Relaxed structures from a DFT study of the reaction O-WF5* + H2O → O-WF4(OH)* + HF (co-reactant's ligand exchange; following O-H* + WF6 → O-WF5* + HF; the grafted W is bonded to one O of the surface) on hydroxylated α-Al2O3(0001), with 15.3 bridging OH per nm²

They can include metastable forms, forms that only their symmetry keeps from distorting, and reference structures, such as a clean host or a free molecule. Many lattices were held, and may come from another functional. Learned potentials proposed many of the starting structures, and made any amorphous part.

A slab (49 Al, 5 F, 22 H, 85 O and 1 W atoms), relaxed in r2SCAN+rVV10 with the first 35 atoms held:
162
Lattice="12.5758 0 0 -6.2879 10.891 0 0 0 22.5" pbc="T T F"
Al 0.001 0 6
Al 8.085 1.556 6
Al 3.594 3.112 6
Al -0.897 4.668 6
Al 7.187 6.224 6
Al 2.696 7.78 6
Al -1.796 9.335 6
O 11.002 0.59 6.137
O 1.299 1.069 6.137
O 3.871 1.453 6.137
O 6.511 2.146 6.137
O 9.383 2.625 6.137
O -0.621 3.009 6.137
O 2.019 3.702 6.137
O 4.892 4.181 6.137
O 7.464 4.565 6.137
O -2.472 5.258 6.137
O 0.401 5.737 6.137
O 2.972 6.121 6.137
O 5.612 6.814 6.137
O -4.091 7.293 6.137
O -1.519 7.677 6.137
O 1.121 8.369 6.137
O 3.994 8.848 6.137
O 6.565 9.233 6.137
O -3.37 9.925 6.137
O -0.498 10.404 6.137
O 2.074 10.788 6.137
Al 5.39 1.038 7.002
Al 0.899 2.594 7.002
Al 8.984 4.149 7.002
Al 4.492 5.705 7.002
Al 0.001 7.261 7.002
Al -4.49 8.817 7.002
Al 3.594 10.373 7.002
Al 2.696 0.516 7.277
Al 10.778 2.074 7.278
Al 6.293 3.631 7.279
Al 1.796 5.189 7.277
Al -2.695 6.743 7.279
Al 5.392 8.3 7.282
Al 0.898 9.857 7.279
O 4.278 0.068 8.277
O 6.789 0.563 8.275
O 9.601 0.933 8.275
O -0.214 1.619 8.279
O 2.298 2.11 8.268
O 5.111 2.49 8.274
O 7.872 3.18 8.279
O 10.383 3.669 8.272
O 0.619 4.044 8.277
O 3.374 4.737 8.291
O 5.887 5.227 8.277
O 8.701 5.6 8.275
O -1.11 6.292 8.275
O 1.404 6.787 8.281
O 4.198 7.146 8.292
O 6.967 7.844 8.277
O -3.094 8.34 8.273
O -0.278 8.713 8.282
O 2.473 9.404 8.282
O 4.989 9.893 8.274
O -4.776 10.266 8.275
Al 3.601 3.096 9.135
Al -0.901 4.666 9.143
Al 8.091 1.559 9.155
Al 7.189 6.223 9.152
Al 2.69 7.794 9.159
Al -1.799 9.338 9.154
Al 6.287 10.881 9.154
Al 5.401 1.034 9.609
Al 0.885 2.569 9.592
Al 8.985 4.152 9.61
Al 4.493 5.709 9.606
Al -0.008 7.277 9.605
Al -4.492 8.821 9.609
Al 3.593 10.381 9.613
O 8.358 0.135 10.45
O 2.218 3.551 10.435
O -2.276 5.151 10.449
O 0.233 5.651 10.448
O 3.81 8.732 10.443
O 11.192 0.485 10.463
O 1.118 0.958 10.459
O 3.877 1.674 10.457
O 6.701 2.041 10.463
O 9.206 2.527 10.466
O -0.607 3.246 10.457
O 4.704 4.076 10.465
O 7.463 4.794 10.456
O 2.933 6.339 10.519
O 5.791 6.699 10.466
O 8.295 7.188 10.456
O -1.527 7.907 10.451
O 1.302 8.235 10.505
O 6.562 9.458 10.457
O -3.183 9.816 10.459
O -0.679 10.299 10.46
Al 1.796 5.096 11.262
Al 2.7 0.514 11.39
Al 10.795 2.09 11.401
Al 6.306 3.635 11.384
Al -2.701 6.749 11.381
Al 5.399 8.303 11.396
Al 0.901 9.872 11.398
Al 12.557 0.023 11.725
Al 8.073 1.581 11.73
Al 3.602 3.107 11.705
Al -0.908 4.714 11.714
Al 7.166 6.251 11.724
Al 2.695 7.831 11.743
Al -1.812 9.356 11.726
O 0.673 4.354 12.526
H 3.955 5.325 12.453
O 4.232 7.334 12.547
O 2.305 9.382 12.55
O 6.938 0.459 12.609
H 4.833 0.594 12.649
O 9.62 1.121 12.561
O -0.407 1.552 12.617
O 2.443 2.034 12.594
O 5.126 2.668 12.56
O 7.668 3.11 12.619
O -2.011 3.577 12.602
H 8.419 3.729 12.648
O 3.197 4.71 12.552
O 6.037 5.116 12.601
O 8.706 5.766 12.552
O -1.342 6.227 12.582
O 6.77 7.772 12.616
O -2.946 8.23 12.6
H 7.529 8.38 12.648
O -0.268 8.891 12.562
O 5.134 9.789 12.587
H 3.05 10.005 12.608
O -4.76 10.45 12.556
O -2.222 10.886 12.613
H 0.362 2.145 12.655
H -0.668 6.914 12.692
O 1.676 6.92 13.13
H 6.425 4.825 13.432
H 7.276 0.154 13.458
H 9.787 1.305 13.487
H 2.757 1.766 13.462
H 5.34 2.809 13.482
H -1.669 3.337 13.468
H 0.766 4.586 13.465
H 8.912 5.982 13.463
H 4.271 7.614 13.47
H -2.59 7.971 13.456
H -0.115 9.086 13.494
H 5.42 9.529 13.467
H -4.578 10.618 13.481
H 3.1 5.032 14.06
W 1.524 7.023 14.922
F 0.763 5.249 14.977
O 3.089 5.454 14.99
F -0.349 7.27 15.006
F 3.302 7.827 15.032
F 1.238 8.893 15.04
H 3.922 5.937 15.083
F 1.716 6.857 16.78

A slab (49 Al, 5 F, 22 H, 85 O and 1 W atoms), relaxed in r2SCAN+rVV10 with the first 35 atoms held:
162
Lattice="12.5758 0 0 -6.2879 10.891 0 0 0 22.5" pbc="T T F"
Al 0.001 0 6
Al 8.085 1.556 6
Al 3.594 3.112 6
Al -0.897 4.668 6
Al 7.187 6.224 6
Al 2.696 7.78 6
Al -1.796 9.335 6
O 11.002 0.59 6.137
O 1.299 1.069 6.137
O 3.871 1.453 6.137
O 6.511 2.146 6.137
O 9.383 2.625 6.137
O -0.621 3.009 6.137
O 2.019 3.702 6.137
O 4.892 4.181 6.137
O 7.464 4.565 6.137
O -2.472 5.258 6.137
O 0.401 5.737 6.137
O 2.972 6.121 6.137
O 5.612 6.814 6.137
O -4.091 7.293 6.137
O -1.519 7.677 6.137
O 1.121 8.369 6.137
O 3.994 8.848 6.137
O 6.565 9.233 6.137
O -3.37 9.925 6.137
O -0.498 10.404 6.137
O 2.074 10.788 6.137
Al 5.39 1.038 7.002
Al 0.899 2.594 7.002
Al 8.984 4.149 7.002
Al 4.492 5.705 7.002
Al 0.001 7.261 7.002
Al -4.49 8.817 7.002
Al 3.594 10.373 7.002
Al 2.696 0.515 7.277
Al 10.778 2.073 7.279
Al 6.294 3.63 7.278
Al 1.796 5.19 7.276
Al -2.696 6.743 7.278
Al 5.391 8.3 7.282
Al 0.899 9.857 7.279
O 4.278 0.066 8.276
O 6.79 0.561 8.276
O 9.601 0.932 8.277
O -0.212 1.622 8.281
O 2.297 2.115 8.274
O 5.111 2.488 8.272
O 7.871 3.178 8.28
O 10.383 3.668 8.272
O 0.62 4.046 8.283
O 3.373 4.737 8.288
O 5.886 5.225 8.275
O 8.7 5.598 8.276
O -1.111 6.29 8.273
O 1.404 6.785 8.282
O 4.198 7.147 8.29
O 6.969 7.845 8.276
O -3.095 8.339 8.271
O -0.279 8.711 8.28
O 2.475 9.405 8.281
O 4.99 9.893 8.276
O -4.775 10.268 8.275
Al 3.605 3.102 9.124
Al -0.907 4.666 9.14
Al 8.091 1.556 9.16
Al 7.188 6.222 9.153
Al 2.69 7.796 9.162
Al -1.801 9.334 9.156
Al 6.288 10.883 9.155
Al 5.406 1.024 9.607
Al 0.889 2.576 9.599
Al 8.978 4.15 9.613
Al 4.498 5.708 9.6
Al -0.009 7.284 9.603
Al -4.493 8.816 9.608
Al 3.592 10.38 9.617
O 3.872 1.66 10.444
O 0.224 5.655 10.45
O 5.797 6.704 10.449
O -1.534 7.9 10.443
O 8.36 0.129 10.459
O 11.193 0.486 10.465
O 1.12 0.963 10.464
O 6.697 2.037 10.463
O 9.207 2.524 10.466
O -0.605 3.248 10.463
O 2.219 3.569 10.464
O 4.696 4.067 10.461
O 7.455 4.79 10.459
O -2.279 5.146 10.452
O 2.949 6.328 10.515
O 8.296 7.183 10.455
O 1.314 8.232 10.493
O 3.808 8.733 10.45
O 6.565 9.462 10.456
O -3.185 9.809 10.46
O -0.681 10.29 10.458
Al 1.775 5.143 11.259
Al 2.695 0.497 11.39
Al 10.791 2.087 11.404
Al 6.307 3.625 11.405
Al -2.703 6.744 11.384
Al 5.405 8.303 11.388
Al 0.9 9.86 11.409
Al 12.554 0.022 11.729
Al 8.07 1.578 11.736
Al 3.621 3.05 11.669
Al -0.91 4.707 11.711
Al 7.163 6.243 11.724
Al -1.806 9.349 11.731
Al 2.696 7.821 11.755
O 0.692 4.335 12.541
O 3.304 4.715 12.546
H 4.123 5.288 12.462
O 4.255 7.325 12.531
O -0.264 8.872 12.533
O 6.924 0.455 12.59
O 9.618 1.122 12.568
O -0.409 1.551 12.622
O 2.459 2.035 12.609
O 5.12 2.672 12.576
O 7.664 3.107 12.613
O -2.004 3.577 12.609
O 5.989 5.129 12.556
O 8.702 5.76 12.551
O -1.326 6.229 12.582
H -0.639 6.913 12.634
O 6.773 7.769 12.608
O -2.95 8.227 12.595
H 7.536 8.372 12.643
O 2.286 9.356 12.59
O 5.133 9.785 12.586
H 3.031 9.977 12.65
O -4.763 10.451 12.561
O -2.223 10.881 12.609
H 4.835 0.584 12.662
H 0.362 2.14 12.666
H 8.4 3.741 12.659
O 1.719 6.785 13.005
H 2.827 1.735 13.447
H 7.19 0.177 13.471
H 9.774 1.331 13.489
H 5.25 2.932 13.496
H -1.668 3.329 13.475
H 0.668 4.632 13.461
H 3.047 4.821 13.548
H 6.128 4.916 13.487
H 8.87 5.948 13.476
H 4.36 7.554 13.46
H -2.616 7.97 13.46
H -0.038 8.862 13.476
H 5.417 9.524 13.466
H -4.584 10.627 13.485
O 2.863 5.287 14.898
F 0.239 5.611 14.919
W 1.779 6.715 14.855
F 0.545 8.219 14.946
F 3.192 7.958 14.962
F 5.074 4.129 15.086
H 4.222 4.584 15.175
F 1.698 6.821 16.727

A slab (49 Al, 5 F, 22 H, 85 O and 1 W atoms), relaxed in r2SCAN+rVV10 with the first 35 atoms held:
162
Lattice="12.5758 0 0 -6.2879 10.891 0 0 0 22.5" pbc="T T F"
Al 0.001 0 6
Al 8.085 1.556 6
Al 3.594 3.112 6
Al -0.897 4.668 6
Al 7.187 6.224 6
Al 2.696 7.78 6
Al -1.796 9.335 6
O 11.002 0.59 6.137
O 1.299 1.069 6.137
O 3.871 1.453 6.137
O 6.511 2.146 6.137
O 9.383 2.625 6.137
O -0.621 3.009 6.137
O 2.019 3.702 6.137
O 4.892 4.181 6.137
O 7.464 4.565 6.137
O -2.472 5.258 6.137
O 0.401 5.737 6.137
O 2.972 6.121 6.137
O 5.612 6.814 6.137
O -4.091 7.293 6.137
O -1.519 7.677 6.137
O 1.121 8.369 6.137
O 3.994 8.848 6.137
O 6.565 9.233 6.137
O -3.37 9.925 6.137
O -0.498 10.404 6.137
O 2.074 10.788 6.137
Al 5.39 1.038 7.002
Al 0.899 2.594 7.002
Al 8.984 4.149 7.002
Al 4.492 5.705 7.002
Al 0.001 7.261 7.002
Al -4.49 8.817 7.002
Al 3.594 10.373 7.002
Al 2.696 0.516 7.276
Al 10.778 2.074 7.278
Al 6.292 3.631 7.278
Al 1.797 5.188 7.276
Al -2.695 6.743 7.28
Al 5.392 8.299 7.282
Al 0.898 9.858 7.279
O 4.28 0.067 8.275
O 6.79 0.562 8.275
O 9.6 0.933 8.275
O -0.215 1.62 8.279
O 2.297 2.109 8.262
O 5.112 2.488 8.27
O 7.872 3.18 8.278
O 10.383 3.67 8.272
O 0.616 4.046 8.276
O 3.373 4.739 8.287
O 5.888 5.228 8.273
O 8.701 5.6 8.277
O -1.109 6.292 8.279
O 1.402 6.788 8.285
O 4.199 7.148 8.291
O 6.969 7.846 8.276
O -3.091 8.34 8.274
O -0.276 8.712 8.284
O 2.472 9.403 8.286
O 4.988 9.893 8.276
O -4.775 10.266 8.274
Al 3.602 3.096 9.13
Al -0.902 4.665 9.146
Al 8.089 1.56 9.155
Al 7.187 6.224 9.153
Al 2.692 7.79 9.157
Al -1.797 9.339 9.153
Al 6.289 10.881 9.155
Al 5.399 1.037 9.612
Al 0.885 2.568 9.589
Al 8.98 4.155 9.612
Al 4.496 5.706 9.608
Al -0.007 7.275 9.607
Al -4.49 8.822 9.608
Al 3.593 10.383 9.612
O 3.873 1.672 10.447
O 2.216 3.548 10.417
O 3.809 8.735 10.448
O 8.362 0.134 10.454
O 11.191 0.486 10.465
O 1.115 0.959 10.459
O 6.702 2.041 10.463
O 9.209 2.529 10.464
O -0.605 3.249 10.461
O 4.704 4.074 10.45
O 7.459 4.793 10.46
O -2.277 5.152 10.454
O 0.235 5.651 10.46
O 2.929 6.347 10.513
O 5.796 6.703 10.456
O 8.294 7.189 10.455
O -1.522 7.91 10.457
O 1.299 8.238 10.52
O 6.565 9.459 10.457
O -3.183 9.819 10.459
O -0.676 10.3 10.462
Al 1.812 5.085 11.252
Al 2.699 0.523 11.398
Al 10.797 2.092 11.395
Al 6.295 3.631 11.408
Al -2.709 6.753 11.377
Al 5.406 8.3 11.39
Al 0.903 9.877 11.4
Al 12.557 0.021 11.725
Al 8.074 1.591 11.726
Al 3.602 3.116 11.693
Al -0.911 4.723 11.724
Al 7.162 6.241 11.726
Al 2.706 7.841 11.738
Al -1.817 9.366 11.72
O 0.67 4.382 12.53
H 3.906 5.32 12.548
O 4.233 7.324 12.526
O 6.943 0.459 12.604
O 9.622 1.124 12.564
O -0.403 1.554 12.618
O 2.438 2.038 12.585
H 0.385 2.123 12.637
O 5.117 2.669 12.552
O 7.671 3.111 12.619
O -2.004 3.578 12.612
O 3.155 4.695 12.552
O 6.018 5.121 12.588
O 8.706 5.767 12.55
O -1.347 6.242 12.583
O 6.768 7.768 12.614
O -2.955 8.239 12.592
H 7.526 8.377 12.65
O -0.276 8.892 12.585
O 2.307 9.38 12.571
O 5.135 9.784 12.587
H 3.052 10.005 12.614
O -4.763 10.452 12.563
O -2.22 10.888 12.614
H 4.81 0.625 12.66
H 8.412 3.741 12.65
H -0.674 6.935 12.659
O 1.67 6.953 13.167
H 7.29 0.194 13.462
H 9.775 1.353 13.482
H 2.775 1.857 13.472
H 5.178 2.847 13.498
H -1.635 3.307 13.457
H 0.939 4.425 13.451
H 6.293 4.855 13.469
H 8.896 5.975 13.466
H 4.38 7.405 13.471
H -2.614 7.973 13.451
H -0.161 9.205 13.487
H 5.444 9.504 13.453
H -4.58 10.671 13.477
H 3.439 4.002 14.317
O 3.877 3.364 14.913
W 1.523 6.99 14.94
F -0.33 6.905 15.04
F 1.535 5.104 15.066
F 3.393 7.103 15.117
F 1.33 8.835 15.089
H 3.635 3.64 15.802
F 1.59 6.937 16.831

A slab (49 Al, 5 F, 22 H, 85 O and 1 W atoms), relaxed in r2SCAN+rVV10 with the first 35 atoms held:
162
Lattice="12.5758 0 0 -6.2879 10.891 0 0 0 22.5" pbc="T T F"
Al 0.001 0 6
Al 8.085 1.556 6
Al 3.594 3.112 6
Al -0.897 4.668 6
Al 7.187 6.224 6
Al 2.696 7.78 6
Al -1.796 9.335 6
O 11.002 0.59 6.137
O 1.299 1.069 6.137
O 3.871 1.453 6.137
O 6.511 2.146 6.137
O 9.383 2.625 6.137
O -0.621 3.009 6.137
O 2.019 3.702 6.137
O 4.892 4.181 6.137
O 7.464 4.565 6.137
O -2.472 5.258 6.137
O 0.401 5.737 6.137
O 2.972 6.121 6.137
O 5.612 6.814 6.137
O -4.091 7.293 6.137
O -1.519 7.677 6.137
O 1.121 8.369 6.137
O 3.994 8.848 6.137
O 6.565 9.233 6.137
O -3.37 9.925 6.137
O -0.498 10.404 6.137
O 2.074 10.788 6.137
Al 5.39 1.038 7.002
Al 0.899 2.594 7.002
Al 8.984 4.149 7.002
Al 4.492 5.705 7.002
Al 0.001 7.261 7.002
Al -4.49 8.817 7.002
Al 3.594 10.373 7.002
Al 2.696 0.517 7.276
Al 10.777 2.075 7.278
Al 6.292 3.631 7.279
Al 1.797 5.188 7.276
Al -2.695 6.743 7.28
Al 5.392 8.299 7.281
Al 0.898 9.858 7.279
O 4.279 0.067 8.276
O 6.79 0.562 8.276
O 9.6 0.933 8.276
O -0.216 1.62 8.279
O 2.297 2.109 8.264
O 5.111 2.486 8.27
O 7.871 3.18 8.279
O 10.383 3.669 8.273
O 0.615 4.046 8.278
O 3.372 4.738 8.288
O 5.888 5.228 8.272
O 8.701 5.6 8.277
O -1.109 6.292 8.28
O 1.401 6.788 8.286
O 4.198 7.149 8.289
O 6.97 7.847 8.274
O -3.091 8.34 8.274
O -0.276 8.712 8.285
O 2.472 9.404 8.285
O 4.988 9.893 8.276
O -4.775 10.267 8.274
Al 3.604 3.096 9.133
Al -0.904 4.664 9.148
Al 8.089 1.56 9.156
Al 7.186 6.224 9.154
Al 2.692 7.791 9.156
Al -1.797 9.339 9.153
Al 6.288 10.881 9.153
Al 5.401 1.038 9.611
Al 0.884 2.569 9.588
Al 8.978 4.155 9.614
Al 4.498 5.705 9.607
Al -0.007 7.275 9.608
Al -4.491 8.82 9.607
Al 3.593 10.384 9.611
O 2.215 3.543 10.422
O 4.702 4.068 10.445
O 5.797 6.709 10.446
O 3.808 8.737 10.448
O 8.362 0.132 10.456
O 11.191 0.486 10.465
O 1.114 0.959 10.458
O 3.875 1.671 10.453
O 6.701 2.04 10.465
O 9.21 2.528 10.464
O -0.604 3.25 10.465
O 7.457 4.793 10.46
O -2.276 5.151 10.455
O 0.236 5.651 10.463
O 2.93 6.349 10.509
O 8.294 7.189 10.455
O -1.524 7.91 10.456
O 1.3 8.238 10.521
O 6.564 9.459 10.455
O -3.183 9.819 10.458
O -0.678 10.3 10.464
Al 1.814 5.086 11.247
Al 2.697 0.522 11.385
Al 10.796 2.094 11.397
Al 6.295 3.63 11.416
Al -2.71 6.752 11.377
Al 5.407 8.299 11.384
Al 0.902 9.876 11.4
Al 12.554 0.02 11.723
Al 8.074 1.591 11.727
Al 3.605 3.12 11.7
Al -0.909 4.724 11.729
Al 7.161 6.237 11.729
Al 2.706 7.843 11.737
Al -1.818 9.366 11.721
O 0.678 4.389 12.535
O 3.167 4.709 12.536
H 3.911 5.341 12.482
O 8.709 5.768 12.547
O 4.235 7.324 12.521
O 4.065 0.001 12.616
O 6.941 0.458 12.603
O 9.623 1.123 12.565
O -0.404 1.552 12.62
O 2.439 2.039 12.595
H 0.384 2.121 12.639
O 5.112 2.669 12.572
O 7.667 3.104 12.619
O -2 3.578 12.615
O 6.006 5.125 12.551
O -1.346 6.248 12.581
H -0.669 6.938 12.65
O 6.766 7.766 12.615
O -2.959 8.242 12.591
H 7.528 8.371 12.646
O -0.278 8.889 12.582
O 2.304 9.377 12.581
O 5.136 9.781 12.586
H 3.049 10.003 12.619
O -4.762 10.453 12.556
H 4.814 0.624 12.653
H 8.393 3.749 12.664
O 1.677 6.947 13.167
H 2.806 1.765 13.441
H 0.977 4.395 13.448
H -2.619 7.968 13.448
H 5.451 9.495 13.448
H 7.28 0.195 13.464
H 9.776 1.347 13.484
H 5.226 2.922 13.498
H -1.64 3.309 13.464
H 6.047 4.939 13.495
H 8.888 5.954 13.469
H 4.375 7.426 13.466
H -0.143 9.184 13.487
H -4.581 10.647 13.476
H 3.84 4.425 14.348
O 4.606 4.157 14.889
W 1.541 6.963 14.941
F 1.768 5.093 15.069
F -0.283 6.654 15.064
F 3.392 7.266 15.106
F 1.147 8.781 15.085
H 4.354 4.331 15.8
F 1.631 6.941 16.832

A slab (49 Al, 5 F, 22 H, 85 O and 1 W atoms), relaxed in r2SCAN+rVV10 with the first 35 atoms held:
162
Lattice="12.5758 0 0 -6.2879 10.891 0 0 0 22.5" pbc="T T F"
Al 0.001 0 6
Al 8.085 1.556 6
Al 3.594 3.112 6
Al -0.897 4.668 6
Al 7.187 6.224 6
Al 2.696 7.78 6
Al -1.796 9.335 6
O 11.002 0.59 6.137
O 1.299 1.069 6.137
O 3.871 1.453 6.137
O 6.511 2.146 6.137
O 9.383 2.625 6.137
O -0.621 3.009 6.137
O 2.019 3.702 6.137
O 4.892 4.181 6.137
O 7.464 4.565 6.137
O -2.472 5.258 6.137
O 0.401 5.737 6.137
O 2.972 6.121 6.137
O 5.612 6.814 6.137
O -4.091 7.293 6.137
O -1.519 7.677 6.137
O 1.121 8.369 6.137
O 3.994 8.848 6.137
O 6.565 9.233 6.137
O -3.37 9.925 6.137
O -0.498 10.404 6.137
O 2.074 10.788 6.137
Al 5.39 1.038 7.002
Al 0.899 2.594 7.002
Al 8.984 4.149 7.002
Al 4.492 5.705 7.002
Al 0.001 7.261 7.002
Al -4.49 8.817 7.002
Al 3.594 10.373 7.002
Al 2.696 0.516 7.276
Al 10.778 2.074 7.278
Al 6.292 3.631 7.279
Al 1.797 5.188 7.277
Al -2.695 6.743 7.28
Al 5.392 8.299 7.281
Al 0.898 9.857 7.28
O 4.28 0.067 8.275
O 6.79 0.562 8.277
O 9.599 0.934 8.277
O -0.216 1.621 8.278
O 2.298 2.108 8.263
O 5.112 2.487 8.272
O 7.872 3.18 8.279
O 10.383 3.671 8.275
O 0.616 4.046 8.276
O 3.373 4.738 8.29
O 5.888 5.228 8.272
O 8.702 5.599 8.276
O -1.109 6.29 8.279
O 1.402 6.787 8.284
O 4.199 7.15 8.291
O 6.968 7.846 8.274
O -3.092 8.339 8.271
O -0.277 8.711 8.285
O 2.472 9.405 8.286
O 4.987 9.894 8.276
O -4.776 10.266 8.272
Al 3.603 3.095 9.137
Al -0.901 4.665 9.144
Al 8.088 1.561 9.157
Al 7.187 6.224 9.15
Al 2.691 7.791 9.157
Al -1.799 9.338 9.154
Al 6.288 10.882 9.152
Al 5.399 1.034 9.611
Al 0.885 2.568 9.587
Al 8.983 4.157 9.614
Al 4.494 5.706 9.611
Al -0.007 7.276 9.607
Al -4.491 8.821 9.606
Al 3.592 10.386 9.613
O 2.213 3.542 10.417
O 8.29 7.186 10.446
O -3.182 9.822 10.449
O 8.36 0.132 10.461
O 11.189 0.489 10.464
O 1.113 0.958 10.455
O 3.88 1.673 10.458
O 6.7 2.04 10.466
O 9.206 2.53 10.468
O -0.608 3.25 10.458
O 4.708 4.07 10.451
O 7.461 4.792 10.457
O -2.275 5.158 10.465
O 0.24 5.653 10.464
O 2.936 6.353 10.511
O 5.795 6.702 10.454
O -1.53 7.9 10.454
O 1.306 8.237 10.515
O 3.809 8.742 10.453
O 6.562 9.461 10.451
O -0.68 10.296 10.462
Al 1.823 5.084 11.257
Al 2.699 0.517 11.384
Al 10.793 2.095 11.398
Al 6.297 3.636 11.394
Al -2.722 6.756 11.39
Al 5.41 8.303 11.383
Al 0.896 9.87 11.4
Al 12.554 0.025 11.722
Al 8.07 1.588 11.73
Al 3.595 3.122 11.711
Al -0.904 4.719 11.714
Al 7.166 6.244 11.722
Al 2.713 7.84 11.739
Al -1.823 9.355 11.725
O 0.668 4.349 12.523
O 3.141 4.684 12.524
O 4.247 7.331 12.536
O -0.272 8.865 12.544
O 6.929 0.457 12.599
O 9.618 1.128 12.569
O -0.408 1.557 12.616
O 2.435 2.022 12.584
H 0.374 2.134 12.639
O 5.115 2.67 12.573
O 7.662 3.109 12.623
O -2.005 3.591 12.613
O 6.026 5.12 12.588
H 3.888 5.303 12.599
O 8.703 5.781 12.567
O -1.294 6.257 12.598
H -0.636 6.977 12.57
O 6.769 7.775 12.605
O -2.971 8.241 12.564
H 7.533 8.378 12.629
O 2.286 9.367 12.597
O 5.133 9.789 12.587
H 3.033 9.99 12.644
O -4.765 10.45 12.552
O -2.223 10.883 12.617
H 4.824 0.601 12.652
H 8.4 3.742 12.664
O 1.742 6.899 13.174
H 2.779 1.752 13.441
H 7.252 0.178 13.461
H 9.78 1.34 13.489
H 5.284 2.906 13.486
H -1.648 3.319 13.463
H 0.874 4.467 13.451
H 6.354 4.882 13.459
H 8.843 6.017 13.493
H 4.408 7.535 13.46
H -2.814 8.021 13.495
H -0.134 9.012 13.485
H 5.449 9.518 13.453
H -4.58 10.629 13.474
H -1.864 6.384 14.25
O -2.545 6.704 14.886
W 1.75 6.901 14.956
F 0.381 5.616 15.069
F 3.169 8.109 15.062
F 0.47 8.278 15.075
F 2.974 5.524 15.158
H -2.146 6.675 15.76
F 1.693 6.987 16.847

A slab (49 Al, 4 F, 21 H, 85 O and 1 W atoms), relaxed in r2SCAN+rVV10 with the first 35 atoms held:
160
Lattice="12.5758 0 0 -6.2879 10.891 0 0 0 22.5" pbc="T T F"
Al 0.001 0 6
Al 8.085 1.556 6
Al 3.594 3.112 6
Al -0.897 4.668 6
Al 7.187 6.224 6
Al 2.696 7.78 6
Al -1.796 9.335 6
O 11.002 0.59 6.137
O 1.299 1.069 6.137
O 3.871 1.453 6.137
O 6.511 2.146 6.137
O 9.383 2.625 6.137
O -0.621 3.009 6.137
O 2.019 3.702 6.137
O 4.892 4.181 6.137
O 7.464 4.565 6.137
O -2.472 5.258 6.137
O 0.401 5.737 6.137
O 2.972 6.121 6.137
O 5.612 6.814 6.137
O -4.091 7.293 6.137
O -1.519 7.677 6.137
O 1.121 8.369 6.137
O 3.994 8.848 6.137
O 6.565 9.233 6.137
O -3.37 9.925 6.137
O -0.498 10.404 6.137
O 2.074 10.788 6.137
Al 5.39 1.038 7.002
Al 0.899 2.594 7.002
Al 8.984 4.149 7.002
Al 4.492 5.705 7.002
Al 0.001 7.261 7.002
Al -4.49 8.817 7.002
Al 3.594 10.373 7.002
Al 2.695 0.518 7.276
Al 10.78 2.076 7.278
Al 6.29 3.632 7.278
Al 1.797 5.186 7.279
Al -2.695 6.742 7.28
Al 5.393 8.298 7.281
Al 0.897 9.856 7.277
O 4.277 0.067 8.275
O 6.791 0.561 8.277
O 9.598 0.93 8.279
O -0.216 1.619 8.277
O 2.297 2.11 8.267
O 5.108 2.487 8.274
O 7.87 3.18 8.278
O 10.381 3.67 8.272
O 0.615 4.046 8.274
O 3.376 4.738 8.283
O 5.888 5.227 8.273
O 8.7 5.6 8.276
O -1.109 6.292 8.279
O 1.4 6.791 8.284
O 4.203 7.152 8.289
O 6.97 7.846 8.277
O -3.092 8.338 8.273
O -0.275 8.713 8.286
O 2.475 9.403 8.285
O 4.987 9.891 8.279
O -4.774 10.264 8.275
Al 3.594 3.104 9.143
Al -0.899 4.666 9.15
Al 2.696 7.786 9.148
Al -1.801 9.335 9.148
Al 8.088 1.562 9.151
Al 7.186 6.222 9.151
Al -6.284 10.885 9.153
Al 5.389 1.047 9.603
Al 0.891 2.578 9.597
Al 8.984 4.155 9.61
Al 4.492 5.701 9.613
Al -0.002 7.267 9.614
Al -4.493 8.817 9.609
Al 3.598 10.376 9.604
O -0.616 3.24 10.449
O 2.211 3.56 10.429
O -0.689 10.304 10.449
O 8.364 0.118 10.467
O 11.187 0.48 10.463
O 1.115 0.955 10.455
O 3.875 1.672 10.458
O 6.702 2.037 10.462
O 9.204 2.52 10.462
O 4.71 4.069 10.453
O 7.462 4.79 10.459
O -2.278 5.148 10.452
O 0.235 5.65 10.467
O 2.929 6.331 10.487
O 5.8 6.702 10.453
O 8.301 7.187 10.458
O -1.519 7.909 10.457
O 1.311 8.26 10.519
O 3.799 8.733 10.465
O 6.562 9.459 10.457
O -3.183 9.812 10.461
Al 1.799 5.099 11.342
Al 0.868 9.89 11.349
Al 2.699 0.514 11.393
Al 10.797 2.087 11.391
Al 6.293 3.635 11.394
Al -2.697 6.742 11.384
Al 5.41 8.302 11.395
Al -0.012 0.028 11.724
Al 8.08 1.597 11.723
Al 3.585 3.119 11.711
Al -0.909 4.7 11.723
Al 7.167 6.248 11.721
Al 2.702 7.745 11.712
Al -1.816 9.352 11.72
O 0.641 4.29 12.534
O 4.246 7.361 12.521
O 6.947 0.452 12.575
H 4.807 0.621 12.642
O 9.617 1.106 12.567
O -0.411 1.554 12.611
O 2.433 2.007 12.574
H 0.346 2.166 12.648
O 5.115 2.663 12.572
O 7.663 3.107 12.623
O -2.031 3.562 12.598
O 3.151 4.656 12.559
O 6.024 5.125 12.592
H 3.902 5.265 12.634
O 8.703 5.766 12.555
O -1.349 6.212 12.59
O 6.774 7.776 12.61
O -2.928 8.226 12.61
H 7.532 8.385 12.649
O -0.239 8.915 12.559
O 2.408 9.408 12.58
O 5.123 9.802 12.586
H 3.2 10.009 12.551
O -4.764 10.434 12.558
O -2.216 10.876 12.613
H 8.405 3.737 12.658
H -0.643 6.862 12.711
O 1.675 6.849 12.976
H 7.138 0.274 13.499
H 9.786 1.36 13.476
H 2.72 1.794 13.466
H 5.252 2.931 13.482
H -1.663 3.328 13.455
H 0.846 4.488 13.469
H 6.352 4.883 13.463
H 8.901 5.978 13.468
H 4.393 7.193 13.457
H -2.57 7.949 13.46
H -0.182 9.094 13.502
H 5.412 9.499 13.452
H -4.584 10.634 13.478
H 2.185 9.22 13.627
W 1.602 7.004 14.833
O 1.896 8.755 14.824
F 1.144 5.101 14.924
F -0.268 7.265 14.911
F 3.434 6.515 14.96
F 1.614 6.883 16.706
